Simulation summary

hexagonal As3Co6MgP [P-6m2, hexagonal]
functional: PBE
enthalpy of formation: -0.4 eV/atom

tetragonal CuGaRe2 [P4/mmm, tetragonal]
functional: r2SCAN
enthalpy of formation: 0.4 eV/atom

trigonal N3Nb2Ta [P-3m1, trigonal]
functional: PBE
remark: doubtful: it includes the strain energy of another functional's geometry
enthalpy of formation: -0.9 eV/atom

orthorhombic AlMn4O7Sr [Cmc2_1, orthorhombic]
functional: PBE+U
enthalpy of formation: -2.3 eV/atom

cubic CuH3K [Pm-3m, cubic]
functional: PBE
enthalpy of formation: 0.0 eV/atom

Pb2SnMg2S5 [R3m]
functional: PET-MAD-S 1.6 (machine-learned potential)
enthalpy of formation: -1.0 eV/atom

orthorhombic AlCuSe4Si [Ama2, orthorhombic]
functional: PBEsol
remark: doubtful: it includes the strain energy of another functional's geometry
enthalpy of formation: -0.4 eV/atom

cubic Ba2C6CdPt [Fm-3m, cubic]
functional: LDA
remark: doubtful: it includes the strain energy of another functional's geometry
enthalpy of formation: 2.0 eV/atom

trigonal AlCu2GaO4 [P-3m1, trigonal]
functional: LDA
remark: doubtful: it includes the strain energy of another functional's geometry
enthalpy of formation: -2.0 eV/atom

cubic PbZrO3 [Pm-3m]
functional: r²SCAN+rVV10
enthalpy of formation: -2.7 eV/atom

trigonal As2GaIn [P3m1, trigonal]
functional: PBE
enthalpy of formation: -0.3 eV/atom

trigonal PtRhRu2 [P3m1, trigonal]
functional: PBEsol
enthalpy of formation: 0.0 eV/atom

rhombohedral C3Ge2 [R3m, rhombohedral]
functional: SCAN
remark: doubtful: it includes the strain energy of another functional's geometry
enthalpy of formation: 0.8 eV/atom

tetragonal HgPb4S5 [I-4m2, tetragonal]
functional: MACE-MPA-0 (machine-learned potential)
enthalpy of formation: -0.3 eV/atom

trigonal Ga7InS8 [P3m1, trigonal]
functional: SevenNet-0+D3(BJ) (machine-learned potential)
enthalpy of formation: -0.7 eV/atom

orthorhombic PtRh3 [Imm2, orthorhombic]
functional: PBE
remark: doubtful: it includes the strain energy of another functional's geometry
enthalpy of formation: 0.1 eV/atom

orthorhombic AlCu2Ti3 [Pmmn, orthorhombic]
functional: LDA
enthalpy of formation: -0.2 eV/atom

CuGaPCl [Pmm2]
functional: MACE-MPA-0 (machine-learned potential)
remark: doubtful: it includes the strain energy of another functional's geometry
enthalpy of formation: -0.2 eV/atom

SbBAs2 [P-3m1]
functional: rev-vdW-DF2
enthalpy of formation: 0.3 eV/atom

InAlSe3 [Cm]
functional: optB88-vdW
remark: doubtful: it includes the strain energy of another functional's geometry
enthalpy of formation: -0.7 eV/atom

Ga2Al3BN6 [P3m1]
functional: MACE-MPA-0 (machine-learned potential)
enthalpy of formation: -0.9 eV/atom

AuAgPdSn [P3m1]
functional: PBE
remark: doubtful: it includes the strain energy of another functional's geometry
enthalpy of formation: 0.1 eV/atom

monoclinic As3SbSeTe5 [Cm, monoclinic]
functional: PBEsol
enthalpy of formation: -0.1 eV/atom

cubic Br6Rb2Sn
functional: PBE
enthalpy of formation: -1.3 eV/atom

monoclinic O8Sb2SiW [Pm, monoclinic]
functional: PBE
remark: doubtful: it includes the strain energy of another functional's geometry
enthalpy of formation: -1.8 eV/atom

trigonal MgS4Zn3 [P3m1, trigonal]
functional: LDA
enthalpy of formation: -1.0 eV/atom

rhombohedral C2Ge3Si3Zr2 [R3m, rhombohedral]
functional: PBE
enthalpy of formation: 0.2 eV/atom

monoclinic As4CdMg4Zn [Pm, monoclinic]
functional: MACE-MPA-0 (machine-learned potential)
enthalpy of formation: -0.4 eV/atom

AlGeSiO6 [P2]
functional: PBEsol
remark: doubtful: it includes the strain energy of another functional's geometry
enthalpy of formation: -2.1 eV/atom

Al2SeS [P-6m2]
functional: PBE+D3(BJ)
enthalpy of formation: -0.8 eV/atom

cubic NNb
functional: PBE+SOC
remark: doubtful: it includes the strain energy of another functional's geometry
enthalpy of formation: -1.0 eV/atom
observed: NNb (phase not stated): formation enthalpy = -236.4 kJ/mol (298.15 K)

cubic OSn [F-43m, cubic]
functional: SevenNet-0 (machine-learned potential)
remark: doubtful: it includes the strain energy of another functional's geometry
enthalpy of formation: -0.9 eV/atom
observed: OSn (tetragonal, P4/nmm): formation enthalpy = -286 kJ/mol, or -1.48 eV/atom